Boltzmann equation in r2SCAN, with Tm's mass set to 45 predicts that CaTm2O4 (space group Fd-3m, #227) (temperature: 600, mass of: Tm, mass: 45.0) has a relative coherence contribution to the lattice thermal conductivity at 600 K (BTE, r2SCAN, one element's mass changed) of 7.74 %, a Γ_4ph/Γ_total of heat-carrying phonons at 600 K (r2SCAN, BTE, mass of one element changed) of 6.6 %, a κ-weighted median phonon MFP at 600 K with mass substitution on one element (Boltzmann transport, r2SCAN meta-GGA) of 41.5 nm, a κph,a (600 K, r2SCAN BTE, modified mass for one atomic species) of 9.11 W/(m·K), a phonon thermal conductivity along the b axis at T = 600 K from r²SCAN Boltzmann transport calculations with the mass of one atomic species modified of 9.11 W/(m·K) and a phonon thermal conductivity in the c direction at 600 K from the BTE with r2SCAN force constants and one element assigned a different mass of 9.11 W/(m·K). Boltzmann equation in r2SCAN, with Sr's mass set to 10 predicts that SrAl2O4 (space group P21) (temperature: 600, mass of: Sr, mass: 10.0) has a relative coherence contribution to the lattice thermal conductivity at 600 K (BTE, r2SCAN, one element's mass changed) of 45.32 %, a Γ_4ph/Γ_total of heat-carrying phonons at 600 K (r2SCAN, BTE, mass of one element changed) of 20.6 %, a κ-weighted median phonon MFP at 600 K with mass substitution on one element (Boltzmann transport, r2SCAN meta-GGA) of 11.0 nm, a κph,a (600 K, r2SCAN BTE, modified mass for one atomic species) of 2.65 W/(m·K), a phonon thermal conductivity along the b axis at T = 600 K from r²SCAN Boltzmann transport calculations with the mass of one atomic species modified of 2.36 W/(m·K) and a phonon thermal conductivity in the c direction at 600 K from the BTE with r2SCAN force constants and one element assigned a different mass of 2.84 W/(m·K).